Calculated properties

Task: estimate the HSE06 on r2SCAN geometries result for an In atom (neighbours O at 2.16, 2.17, 2.20, 2.25 and 2.26 Å; H at 1.86 Å; nearest metal In at 3.16 Å; 1.86 Å from the defect) at interstitial H (charge -1; as H on metal; nearest metals In at 1.9 Å, In at 2.1 Å, In at 3.0 Å, Zn at 3.3 Å and Ga at 3.6 Å) in a-InGaZnO (In:Ga:Zn = 4:2:3) (remark: such values missed their lab check, which had only other elements; a learned potential made the glass; usually not the lowest form at this charge; the sign means little, as η is near 1).
Answer: ¹¹⁵In NQCC (C_Q) 92 MHz and quadrupolar asymmetry parameter η_Q 0.96

Task: estimate the HSE06 on r2SCAN+rVV10 geometries result for scandium-doped AlN, hexagonal BN-like polymorph with planarity enforced, 33.3% cation-site doping (epitaxial constraint: wurtzite-phase (0001), biaxial strain -2%, single quasirandom configuration, Al32Sc16N48) (remark: not checked against measurements).
Answer: valence band maximum relative to that of the wurtzite film, aligned at the anions 1.61 eV and conduction band minimum relative to that of the wurtzite film, aligned at the anions -0.71 eV

Q: What does a collision-limit estimate on ωB97M-V//PBE0-D3(BJ) give for the gas-phase reaction Pd(nacnac)2 → Pd(nacnac) + nacnac (nacnac: N,N'-dimethyl-2,4-pentanediiminato) (remark: not checked against measurements)?
A: The log10 of the upper limit to the high-pressure-limit rate constant (s⁻¹) at 200 °C is -9.0, the log10 of the upper limit to the high-pressure-limit rate constant (s⁻¹) at 300 °C is -3.4 and the log10 of the upper limit to the high-pressure-limit rate constant (s⁻¹) at 400 °C is 0.5.

Q: What does HSE06-D3//r2SCAN+rVV10 give for N2O adsorbed on hydroxylated bixbyite Y2O3(111), with 3.1 bridging OH per nm² (coverage 0.52 per nm², intact) (remark: not checked against measurements)?
A: The E_ads (negative for stable adsorption) is -0.35 eV.

Task: estimate the LDA result for tetragonal (P42/nmc) ZrO2:Ni with Ni at a cation-site fraction of 3.12% and compensating V_O at an O-site fraction of 1.56% (unstressed, disorder represented by a single Zr31NiO63 quasirandom cell) (remark: not checked against measurements).
Answer: ⟨ε_∞⟩ 5.65

Task: estimate the transition-state theory on rev-vdW-DF2//r2SCAN+rVV10 result for the reaction HfCp(NMe2)3 → Hf(C5H5)(NMe2)2* + NMe2* (HfCp(NMe2)3 = (cyclopentadienyl)tris(dimethylamido)hafnium) at a full inhibitor layer of ethanethiol (bound by EtSH → C2H5S* + ½ H2; 6.1 per nm²), less one molecule per cell, on bare Cu(111) (1.48 nm² cell, gas at 10 Pa) (remark: not checked against measurements; a surface atom is drawn up, over an unknown barrier; from a constrained structure, not a true saddle; with estimated vibrations).
Answer: log10[k(250 °C)/s⁻¹] for the adsorbed precursor state reacting -15.5

Q: What does PBE0-D3(BJ)/SMD//B3LYP-D4 with 12 explicit outer waters give for the aqueous equilibrium HF ⇌ F⁻ + H⁺ (remark: the method's mean absolute error on like measurements is 1.6 log units)?
A: The −log₁₀ K_a (T = 25 °C) is 1.4.

Q: What does r2SCAN give for an O atom (bonded to 2 In and 1 Ga; to 2 In, 1 Ga and 1 Zn without the defect; 2.51 Å from the defect) at an O vacancy (charge +2; the missing O was bonded to 1 Ga and 2 Zn; nearest metals Zn at 2.4 Å, Ga at 2.5 Å, Zn at 2.7 Å, Zn at 3.0 Å and Zn at 3.4 Å) in a-InGaZnO (In:Ga:Zn = 5:1:3) (remark: not checked against measurements; a learned potential made the glass; includes a lasting rearrangement of the glass; without the cell's charged background, about 0.2 eV higher per unit of positive charge; with the core hole its sign may differ)?
A: The initial-state ΔBE(O 1s) vs. the O mean in the defect-free film is 0.14 eV and the O 1s binding energy shift in the initial-state approximation, relative to the same atom without the defect is 0.06 eV.

Task: estimate the HSE06 on r2SCAN geometries result for an In atom (neighbours O at 2.03, 2.10, 2.12, 2.15 and 2.21 Å; nearest metal Ga at 2.91 Å; 3.0 Å from the defect) at an O vacancy (charge +1; the missing O was bonded to 3 In and 1 Ga; nearest metals Ga at 2.2 Å, In at 2.3 Å, In at 2.4 Å, In at 2.8 Å and In at 3.0 Å) in InGaZnO4 (amorphous, low density, 5.53 g/cm³) (remark: a learned potential made the glass; this form is never the stable one in HSE06).
Answer: integrated s spin density within the atom's PAW sphere -0.001 electrons, n_p↑ − n_p↓ within the atomic PAW sphere -0.001 electrons and atomic d spin population ρ_d within the PAW radius 0.000 electrons

Q: What does r2SCAN-D4//ωB97X-D3(BJ) give for the reaction NbOF3(g) + e⁻ → NbOF2⁻(g) + F(g) (remark: not checked against measurements)?
A: The thermochemical onset at 0 K is 4.95 eV.

Q: What does ωB97M(2)//PBE0-D3(BJ) give for the gas-phase reaction BiMe2(NHMe) → BiMe2 + NHMe (remark: not checked against measurements)?
A: The bond dissociation enthalpy at 298 K is 210.9 kJ mol⁻¹.

Q: What does PBEsol give for tetragonal (P42/nmc) Hf0.5Zr0.5O2:Gd with Gd at a cation-site fraction of 6.25% and compensating V_O at an O-site fraction of 1.56% (epitaxially strained to the (111) plane of the polar phase at -2% biaxial strain, in its own lowest-energy orientation, single Hf15Zr15Gd2O63 SQS) (remark: not checked against measurements; the tetragonal cell is distorted, and is tetragonal only on average)?
A: The min(a_pc, b_pc, c_pc) is 5.085 Å, the length of the middle pseudocubic axis is 5.111 Å and the longest pseudocubic lattice constant is 5.202 Å.

Task: estimate the B2GP-PLYP-D3(BJ)//ωB97X-D3(BJ) result for the gas-phase ion-pair formation e⁻ + MgH(OiPr) → MgH⁻ + OiPr⁺ (rearranged) + e⁻ (remark: not checked against measurements).
Answer: thermochemical onset at 0 K 9.14 eV

Q: What does LDA on r2SCAN+rVV10 geometries give for a slab model of the tetragonal Hf0.5Zr0.5O2 (101) surface (P42/nmc, free-standing, 5 cation layers) (indices based on a 3.6 × 3.6 × 5.2 Å unit cell, layered Hf/Zr ordering, 1 adsorbed H2O per face, 45 Å² surface cell) (remark: the same calculation in r2SCAN+rVV10 missed its lab check)?
A: The γ_surf (mean of both faces, relative to the crystal and free H2O at 0 K) is 0.72 J/m² and the reaction energy per H2O taken up by the bare film (negative if exothermic) is -2.026 eV.

Task: estimate the transition-state theory on rev-vdW-DF2//r2SCAN+rVV10 result for the reaction RuO4 → RuO3* + O* at a full inhibitor layer of ethanethiol (bound by EtSH → C2H5S* + ½ H2; 6.3 per nm²), less one molecule per cell, on Ru (0001), bare (at a gas pressure of 10 Pa, in a 1.57 nm² simulation cell) (remark: not checked against measurements; an unconfirmed saddle; its electronic state is in doubt; the inhibitors move aside, over an unknown barrier; with estimated vibrations).
Answer: Arrhenius activation energy for reaction from the adsorbed state (250 °C) 0.37 eV and log10[k(250 °C)/s⁻¹] for the adsorbed precursor state reacting 9.6

Q: What does PBE0-D3(BJ)//ωB97X-D3(BJ) give for the gas-phase dissociative ionization e⁻ + Si(OH)(OEt) → Si(OH) + OEt⁺ (rearranged) + 2 e⁻ (remark: not checked against measurements)?
A: The thermochemical onset at 0 K is 10.94 eV.